Simulation summary

Crystal, System, Method, Remark, "Product r(Si–Si), min of 2 new bonds [angstrom]", Newly formed Si–Si bond length in the product (longer of two) [angstrom]
Si(001) 2×1 surface without co-adsorbates, "reaction Si2H5* → SiH2* + SiH3* (decomposition of an adsorbed fragment; the group's SiH3 moves to a surface Si atom that is three or more bonds from its site, and its Si atom bonds to a surface Si atom that is two bonds from its site) at the two atoms of one dimer (Si-Si2H5 and Si-H), slab model with a 2.36 nm² lateral cell", r2SCAN+rVV10, "a state with two lone dangling bonds may have a lower, spin-polarized form; other bonds change too", 2.34, 2.41